When pyrochlore La2Hf2O7 (Fd-3m) is calculated with DFT (r2SCAN), the computed minimum direct energy gap is 4.84 eV. When Cs5(N3)Se2 (I4/mcm) is calculated with DFT (r2SCAN), the V/N is 41.9 Å3/atom. We ran DFT (r2SCAN) on CsYS2 (R-3m) and found that its mass per unit volume is 4.07 g/cm³ and its atomization energy per atom is 4.82 eV atom⁻¹. We ran DFT (r2SCAN) on HfNi4Cd (F-43m) and found that its heat of formation is -0.34 eV atom⁻¹. We ran r2SCAN+rVV10 on ReN2Cl4 (I4/m) and found that its mass per unit volume is 4.01 g/cm³, its signed distance to the hull of all other phases (positive above) is 78 meV per atom, its atomization energy per atom is 3.84 eV atom⁻¹ and its DOS(EF) is 0.35 per eV per atom. When InSnTe (P-3m1) is calculated with r2SCAN+rVV10, the heat of formation is -0.28 eV atom⁻¹. We ran r2SCANh on La₃Ti₂N₅I₂ (I4/mmm) and found that its heat of formation is -1.88 eV atom⁻¹. When Ba2H3PO4(HPO3)2 (P1) is calculated with DFT (r2SCAN), the heat of formation is -2.13 eV atom⁻¹. When Sr3Co2W2O12 (P-4m2) is calculated with DFT (r2SCAN), the V/N is 11.7 Å3/atom. When Ca₂NdPbN (P4/mmm) is calculated with DFT (PBE), the V/N is 24.4 Å3/atom. When MnOsO₄ (P2₁/c) is calculated with a test of r2SCAN+U's magnetic order (no splitting calculated), the mean AM spin splitting at the HSE06 level is 0.000 eV. We ran DFT (r2SCAN) on Mg₂ScO₂(BO₃) (P2/m) and found that its heat of formation is -3.15 eV atom⁻¹. We ran LDA against the same mixture on BaCu₂Sn₂ (C2/m) (compare: mixture) and found that its energy above the competing phase assemblage in the local-density approximation is 10 meV per atom. We ran DFT (r2SCAN) on SiO2 (Immm) and found that its net magnetic moment μ is 0.00 Bohr magnetons per atom. When LaBN (Cmcm) is calculated with the RPA on formation and cohesion (on PBEsol's orbitals), the RPA formation energy is -1.07 eV atom⁻¹. We ran DFT (PBE) on Hf2ZrN4 (R-3m) and found that its heat of formation is -1.50 eV atom⁻¹.